Computed values

At the DFT (r2SCAN) level, MnY2B10 (No. 55) shows a shear modulus of 111 GPa, a Young's modulus of 277 GPa, a Poisson ratio of 0.25, a density of 4.36 g/cm³, a hydrostatic bulk modulus of 185 GPa and a universal anisotropy index of 1.0. According to DFT (r2SCAN), RhZrAs (No. 216) has a shear modulus of 63.6 GPa, a Young's modulus of 169 GPa, a Poisson ratio of 0.32, a density of 7.98 g/cm³, a hydrostatic bulk modulus of 160 GPa and a universal anisotropy index of 0.18. At the DFT (r2SCAN) level, PrB2C2 (No. 127) shows a shear modulus of 127 GPa, a Young's modulus of 306 GPa, a Poisson ratio of 0.21, a density of 5.47 g/cm³, a hydrostatic bulk modulus of 159 GPa and a universal anisotropy index of 0.67. At the r2SCAN+rVV10 level, C11H12ClN3S2 (No. 2) shows a shear modulus of 4.8 GPa, a Young's modulus of 12.7 GPa, a Poisson ratio of 0.33, a density of 1.54 g/cm³, a hydrostatic bulk modulus of 11.5 GPa and a universal anisotropy index of 2.2. According to DFT (r2SCAN), NiMg4Sc5 (No. 123) has a shear modulus of 29.6 GPa, a Young's modulus of 75.6 GPa, a Poisson ratio of 0.28, a density of 2.90 g/cm³, a hydrostatic bulk modulus of 56.8 GPa and a universal anisotropy index of 2.5. At the DFT (r2SCAN) level, Ga4Y3La2 (No. 14) shows a shear modulus of 34.5 GPa, a Young's modulus of 86.8 GPa, a Poisson ratio of 0.26, a density of 5.67 g/cm³, a hydrostatic bulk modulus of 59.6 GPa and a universal anisotropy index of 0.36. At the DFT (r2SCAN) level, SnGaCa2 (No. 38) shows a shear modulus of 31.5 GPa, a Young's modulus of 75.8 GPa, a Poisson ratio of 0.20, a density of 3.93 g/cm³, a hydrostatic bulk modulus of 42.1 GPa and a universal anisotropy index of 0.27. At the DFT (r2SCAN) level, Y5Si2B8 (P4/mbm) shows a shear modulus of 106 GPa, a Young's modulus of 249 GPa, a Poisson ratio of 0.18, a density of 4.59 g/cm³, a hydrostatic bulk modulus of 126 GPa and a universal anisotropy index of 0.15. According to DFT (r2SCAN), Sr2IrPt3Al4 (P-4m2) has a shear modulus of 43.2 GPa, a Young's modulus of 115 GPa, a Poisson ratio of 0.33, a density of 9.08 g/cm³, a hydrostatic bulk modulus of 110 GPa and a universal anisotropy index of 0.12. According to DFT (r2SCAN), PtLa4S7 (No. 12) has a shear modulus of 24.8 GPa, a Young's modulus of 66.2 GPa, a Poisson ratio of 0.33, a density of 5.41 g/cm³, a hydrostatic bulk modulus of 63.3 GPa and a universal anisotropy index of 2.1. According to DFT (r2SCAN), AlGa3Ir4 (No. 123) has a shear modulus of 77.4 GPa, a Young's modulus of 210 GPa, a Poisson ratio of 0.36, a density of 15.2 g/cm³, a hydrostatic bulk modulus of 248 GPa and a universal anisotropy index of 0.18. At the DFT (r2SCAN) level, palladium(II) fluoride (PdF2) (No. 205) shows a shear modulus of 35.1 GPa, a Young's modulus of 95.7 GPa, a Poisson ratio of 0.36, a density of 6.33 g/cm³, a hydrostatic bulk modulus of 117 GPa and a universal anisotropy index of 0.54. In the lab, PdF2 (tetragonal, P42/mnm) shows a density of 5.8 g/cm³. At the DFT (r2SCAN) level, TlNaK2F6 (No. 225) shows a shear modulus of 21.1 GPa, a Young's modulus of 54.6 GPa, a Poisson ratio of 0.29, a density of 4.24 g/cm³, a hydrostatic bulk modulus of 43.6 GPa and a universal anisotropy index of 0.96. According to DFT (r2SCAN), W4Zn3MgO16 (No. 3) has a shear modulus of 58.5 GPa, a Young's modulus of 156 GPa, a Poisson ratio of 0.33, a density of 7.66 g/cm³, a hydrostatic bulk modulus of 156 GPa and a universal anisotropy index of 0.90. At the DFT (r2SCAN) level, V5P3N (No. 193) shows a shear modulus of 105 GPa, a Young's modulus of 267 GPa, a Poisson ratio of 0.28, a density of 5.86 g/cm³, a hydrostatic bulk modulus of 200 GPa and a universal anisotropy index of 0.23. According to DFT (r2SCAN), MgPdAl2 (Cmcm) has a shear modulus of 40.8 GPa, a Young's modulus of 107 GPa, a Poisson ratio of 0.31, a density of 4.48 g/cm³, a hydrostatic bulk modulus of 95.7 GPa and a universal anisotropy index of 0.48.